DFT results

We ran HSE06 hybrid DFT on CsI<sub>6</sub>RbSn (F-43m, cubic) (+0.75% uniaxial strain along [111]) and found that its computed smallest direct gap is 0.712 eV.

We ran r2SCAN+D3(BJ) on MoS<sub>8</sub>Ta<sub>2</sub>W (Pmm2, orthorhombic) (-3% biaxial strain in the (010) plane, other dimensions held) and found that its density of states within about 0.4 eV of the Fermi level is 0.401 states/eV per atom, its energy relative to the unstrained cell is 32.22 meV/atom and its mean in-plane stress, positive in tension is -9.358 GPa.

When AsGaIn<sub>3</sub>N<sub>3</sub> (P3m1, trigonal) (+2% biaxial strain in the (11-20) plane) is calculated with DFT (PBEsol), the volume is 17.3 Å³/atom.

When Ge<sub>9</sub>Sn (Imm2, orthorhombic) (+1.5% uniaxial strain along [100]) is calculated with GFN1-xTB (tight binding), the volume is 25.1 Å³/atom.